First-principles data

Calculations on an O atom (bonded to 3 In and 1 Zn; 2.46 Å from the defect) at an O vacancy (charge +2; the missing O was bonded to 3 In and 1 Ga; nearest metals In at 2.2 Å, Ga at 2.4 Å, In at 2.4 Å, In at 2.6 Å and Ga at 3.4 Å) in amorphous InGaZnO4 with r2SCAN (remark: not checked against measurements; a learned potential made the glass; without the cell's charged background, about 0.2 eV higher per unit of positive charge; with the core hole its sign may differ) yield an O 1s binding energy shift without final-state effects, relative to the O average in the defect-free film of 0.45 eV and a defect-induced initial-state shift in the O 1s binding energy of the same atom of 0.32 eV.